Q: What does r2SCAN give for Ba$_{3}$AgBiO$_{6}$ [R$\bar{3}$c]?
A: The modulus of the oxygen nuclear quadrupole coupling e²Qq/h is 4.92 MHz and the highest ν$_{NQR}$(O) is 1.44 MHz.

Task: estimate the r2SCAN result for SrLa$_{2}$Fe$_{6}$Si$_{6}$ [I4/mmm].
Answer: strontium electric field gradient (V$_{zz}$) -4.09 ×10²¹ V/m², η of the EFG at Sr 0.13, modulus of the strontium nuclear quadrupole coupling e²Qq/h 30.2 MHz, highest ν$_{NQR}$(Sr) 5.03 MHz, lanthanum electric field gradient (V$_{zz}$) -6.82 ×10²¹ V/m² and η of the EFG at La 0.03